DFT results

NbIrIn (P-62m), 193Ir Mössbauer resonance | DFT (r2SCAN) | mean isomer shift against Ir metal: 0.08 mm/s
BaHfN2 (I-42d) | DFT (r2SCAN) | calculated least direct gap slope with log volume: -4.80 eV | hydrostatic bulk modulus: 82.3 GPa
LaYPtGa (Amm2) | DFT (r2SCAN) | states at the Fermi level per eV per atom of its element (La 5d): 0.80 | states at the Fermi level per eV per atom of its element (La 4f): 0.083 | states at the Fermi level per eV per atom of its element (Y 4d): 0.64 | states at the Fermi level per eV per atom of its element (Pt 5d): 0.18 | states at the Fermi level per eV per atom of its element (Ga 4s): 0.012 | states at the Fermi level per eV per atom of its element (Ga 4p): 0.55
Cs3In2Bi3 (Cmcm) | r2SCAN+rVV10 | mean Bader basin volume (Cs): 40.6 Å³ | mean Bader basin volume (In): 30.5 Å³ | mean Bader basin volume (Bi): 48.4 Å³
BiAuCl6 (P-1) | r2SCAN+rVV10 | elastic constant (C24): -0.3 GPa | elastic constant (C25): 0.4 GPa | elastic constant (C26): 0.6 GPa | elastic constant (C34): 2.1 GPa | elastic constant (C35): 1.0 GPa | elastic constant (C36): 0.0 GPa
SrSn3Se4 (Cmmm) | r2SCAN+rVV10 | states at the Fermi level: 0.002 per eV per atom
EuPd2Al3 (P6/mmm) | DFT (r2SCAN) | colour CIELAB (L*): 80 | colour CIELAB (a*): 1 | colour CIELAB (b*): 9 | colour CIELAB (C*): 9
C11H11N3O6S (Cc) | r2SCAN+rVV10 | calculated band gap: 1.97 eV